| formula | symmetry | case | functional | remark | result |
|---|---|---|---|---|---|
| amorphous SiO2 with a surface OH density of 4.1 nm⁻² | - | C atom (in a molecule with no bond to the surface; bonded to 2 H, O and C; C-O 1.43 Å, C-C 1.51 Å; one of 2 alike) of intact adsorbed (3-aminopropyl)triethoxysilane, adsorbed at a surface density of 0.69 × 10¹⁴ per cm² | r2SCAN ΔSCF on r2SCAN+rVV10 geometries | not checked against measurements; one small patch, and a learned potential made the glass; the surface is metastable, as it has a lower form | core-level C 1s binding-energy shift (relative to C bonded to 2 H, O and C in gaseous APTES) 0.64 eV; initial-state part of the C 1s shift (relative to C bonded to 2 H, O and C in gaseous APTES) 1.16 eV; final-state (screening) part of the C 1s shift (relative to C bonded to 2 H, O and C in gaseous APTES) -0.52 eV |
| hydroxylated α-Al2O3(0001) slab carrying 15.3 bridging OH groups per square nanometer of surface | - | C atom (in C4H12NSi; bonded to 3 H and Si; one of 2 alike) of the adsorbed product of the step O-H* + SiMe2(NMe2)2 → O-SiMe2(NMe2)* + HNMe2, adsorbed at a surface density of 0.73 × 10¹⁴ per cm² | PBEsol ΔSCF on r2SCAN+rVV10 geometries | not checked against measurements; the product may have lower forms | C 1s photoemission peak shift on the binding-energy scale, taking C coordinated to 3 H and one Si in vapor-phase SiMe2(NMe2)2 as zero -0.94 eV |
| hydroxyl-covered monoclinic HfO2(-111) with OH densities of 2.3 nm⁻² (terminal) and 2.3 nm⁻² (bridging) | - | C atom (in C3H5O2; bonded to 3 H and C) of reacted EtCOOH (split into C3H5O2 (on Hf) and H (on O)), adsorbed at a surface density of 0.76 × 10¹⁴ per cm² | HSE06 ΔSCF on r2SCAN+rVV10 geometries | not checked against measurements; other products may be lower | core-level C 1s binding-energy shift (relative to C bonded to 3 H and C in gaseous EtCOOH) -0.60 eV |
| SiO2/4H-SiC stack with (0001) and (000-1) interfaces (model 4) | - | C atom (bonded to 1 H at 1.09 Å and 3 Si at 1.86 to 1.88 Å; 0.8 Å into the 4H-SiC from the interface at the C face (000-1) of 4H-SiC) in a stack | PBEsol ΔSCF on HSE06 geometries | atoms' shifts narrowly missed their lab check; one small model of the interface | ΔE_B(C 1s) referenced to the average line position inside the 4H-SiC layer 0.22 eV; initial-state C 1s binding-energy shift, referenced to the average in the 4H-SiC interior -0.16 eV; final-state (relaxation) component of the C 1s chemical shift referenced to the mean peak position inside the 4H-SiC 0.38 eV |
| 2H-tungsten(IV) sulfide | - | C–C complex (C(S)–C(S)), 2H polytype, at the measured lattice, charge -2, atom: C with 1 C at 1.74 Å and 3 W at 2.03 Å, part of the defect | r2SCAN ΔSCF | such values missed their lab check | ΔE_B(C 1s) relative to C_S (q = -2) 0.87 eV; initial-state C 1s binding-energy shift with respect to the C_S defect with charge -2 0.54 eV; core-hole screening contribution to the C 1s binding-energy shift with respect to substitutional C_S with charge -2 0.33 eV |
| clean (111) surface of iridium | - | C atom (in C14H17Ru; bonded to 3 C and Ru) of reacted Ru(EtCp)2 (split into C14H17Ru (on Ir) and H (on Ir)), adsorbed at a surface density of 0.98 × 10¹⁴ per cm² | RPBE ΔSCF on r2SCAN+rVV10 geometries | not checked against measurements; other products may be lower | core-level C 1s binding-energy shift (relative to C bonded to 3 C and Ru in gaseous Ru(EtCp)2, after adding the adsorbate-free surface's work function) 0.20 eV |
| pristine β-Si3N4(0001) | - | C atom (bonded to 3 H and C; C-C 1.48 Å) of intact adsorbed acetylacetone (enol), adsorbed at a surface density of 0.67 × 10¹⁴ per cm² | HSE06 ΔSCF on r2SCAN+rVV10 geometries | not checked against measurements; the surface is metastable, as it has a lower form; at best metastable, as a reacted form is lower | C 1s binding energy shift relative to C bonded to 3 H and C in gas-phase Hacac (1.50 Å from its heavy neighbor) 0.75 eV |
| amorphous InGaZnO4 with a surface OH density of 6.9 nm⁻² | - | C atom (in C5H8InO3; bonded to H and 2 C) of the adsorbed product of the step O-In(acac)2* + H2O → O-In(OH)(acac)* + Hacac (earlier: In(acac)3 binds at O-H and loses acac as Hacac), adsorbed at a surface density of 0.86 × 10¹⁴ per cm² | PBEsol ΔSCF on r2SCAN+rVV10 geometries | not checked against measurements; one small patch, and a learned potential made the glass; the surface is metastable, as it has a lower form; the product may have lower forms | core-level C 1s binding-energy shift (relative to C bonded to H and 2 C in gaseous In(acac)3) -0.61 eV |
| bare Rh(111) | - | C atom (bonded to 3 H and C; one of 2 alike) of intact adsorbed iPrOH, coverage 1.01 per nm² | r2SCAN ΔSCF on r2SCAN+rVV10 geometries | not checked against measurements | core-level C 1s binding-energy shift (relative to C bonded to 3 H and C in gaseous iPrOH, after adding the adsorbate-free surface's work function) -0.87 eV; initial-state part of the C 1s shift (relative to C bonded to 3 H and C in gaseous iPrOH, after adding the adsorbate-free surface's work function) 1.30 eV; final-state (screening) part of the C 1s shift (relative to C bonded to 3 H and C in gaseous iPrOH, after adding the adsorbate-free surface's work function) -2.17 eV |
| clean (111) surface of copper | - | C atom (bonded to 3 H and Al, and to Cu of the surface) of intact adsorbed AlMe3, adsorbed at a surface density of 1.14 × 10¹⁴ per cm² | PBEsol ΔSCF on r2SCAN+rVV10 geometries | not checked against measurements | C 1s XPS chemical shift vs. gas-phase Al(CH3)3 (its C bonded to 3 H and Al), corrected by adding the work function of the surface without the adsorbate -1.11 eV |
| MgO | Fm-3m | C on O's site, charge +4, atom: C with 3 O at 1.47 Å and 4 Mg at 2.14 to 2.24 Å, part of the defect | r2SCAN ΔSCF | such values missed their lab check | ΔE_B(C 1s) relative to C_O (q = -2) 12.97 eV; initial-state C 1s binding-energy shift with respect to the C_O defect with charge -2 12.33 eV; core-hole screening contribution to the C 1s binding-energy shift with respect to substitutional C_O with charge -2 0.64 eV |
| (2×2)-O_hcp/Ru(0001) at θ_O = 0.25 | - | C atom (in C8H10O2Ru; bonded to 3 H and C; one of 2 alike) of the adsorbed product of the step Ru(dmbd)(CO)3 → Ru(dmbd)(CO)2* + CO* (dmbd = 2,3-dimethylbutadiene), adsorbed at a surface density of 0.99 × 10¹⁴ per cm² | RPBE ΔSCF on r2SCAN+rVV10 geometries | not checked against measurements; the product may have lower forms | core-level C 1s binding-energy shift (relative to C bonded to 3 H and C in gaseous Ru(dmbd)(CO)3, after adding the adsorbate-free surface's work function) -1.34 eV |
| clean (-111) face of ZrO2 in the monoclinic phase | - | C atom (in C5H7O2; bonded to H and 2 C) of reacted acetylacetone (enol) (split into C5H7O2 (on Zr) and H (on O)), adsorbed at a surface density of 0.75 × 10¹⁴ per cm² | HSE06 ΔSCF on r2SCAN+rVV10 geometries | not checked against measurements; other products may be lower | chemical shift ΔE_b of the C 1s photoelectron line, taking C attached to H and 2 other C in gaseous acetylacetone as zero -0.77 eV |
| (001)-oriented anatase TiO2 after surface hydroxylation (4.7 × 10¹⁴ terminal OH groups/cm²) | - | C atom (in C6H6N; bonded to H and 2 C; one of 5 alike) of the adsorbed product of the step OH* + aniline → NHPh* + H2O, adsorbed at a surface density of 0.78 × 10¹⁴ per cm² | HSE06 ΔSCF on r2SCAN+rVV10 geometries | not checked against measurements; the real surface's full reconstruction is left out; the product may have lower forms | core-level C 1s binding-energy shift (relative to C bonded to H and 2 C in gaseous aniline, 1.39 and 1.40 Å from its heavy neighbours) -0.60 eV |
| diamond (carbon) | - | Al at a substitutional site, charge -1, atom: C with 3 C at 1.50 Å and 1 Al at 1.77 Å, 1.8 Å from the defect | HSE06 ΔSCF on r2SCAN geometries | such values missed their lab check | E_B(C 1s) − E_B(C 1s, perfect crystal) -3.16 eV |
| clean (110) surface of molybdenum | - | C atom (bonded to H and 2 C, and to Mo of the surface; C-C 1.44 to 1.47 Å, C-surface Mo 2.15 Å) of intact adsorbed thiophene, adsorbed at a surface density of 0.89 × 10¹⁴ per cm² | RPBE ΔSCF on r2SCAN+rVV10 geometries | not checked against measurements; at best metastable, as a reacted form is lower | core-level C 1s binding-energy shift (relative to C bonded to H and 2 C in gaseous thiophene, after adding the adsorbate-free surface's work function) -1.85 eV |
| Si(100)-(2×1):H,OH with one of each on every dimer and all OH along the same edge of the row | - | C atom (in CH2O2; bonded to H and 2 O, and to Si of the surface) of reacted HCOOH (inserted into a surface Si-Si bond), adsorbed at a surface density of 0.85 × 10¹⁴ per cm² | PBEsol ΔSCF on r2SCAN+rVV10 geometries | not checked against measurements; other products may be lower | C 1s core-level shift relative to C bonded to H and 2 O in gas-phase HCOOH -4.00 eV |
| Ge(100)-(2×1), with one H on each dimer atom | - | C atom (in C9H24HfN3; bonded to 3 H and N; one of 3 alike) of the adsorbed product of the step Ge-H* + Hf(NEtMe)4 → Ge-Hf(NEtMe)3* + HNEtMe, coverage 0.78 per nm² | HSE06 ΔSCF on r2SCAN+rVV10 geometries | not checked against measurements; the product may have lower forms | XPS chemical shift of C 1s referenced to C bonded to 3 H and one N in TEMAHf vapor -0.60 eV |
| bare NiSi(010), in the setting Pnma, whose b is the shortest axis | - | C atom (bonded to 2 F and C, and to Si of the surface; one of 2 alike) of intact adsorbed hexafluorobutadiene, coverage 0.89 per nm² | PBEsol ΔSCF on r2SCAN+rVV10 geometries | not checked against measurements; the thin slab distorts; the surface is metastable, as it has a lower form; at best metastable, as a reacted form is lower | E_B(C 1s) + Φ(adsorbate-free surface) − E_B(C 1s, C bonded to 2 F and C in C4F6 gas) -2.96 eV |